Task: estimate the r²SCAN result for Sr2IrAu3Sn4 (P-4m2).
Answer: calculated energy gap including spin-orbit interaction 0.00 eV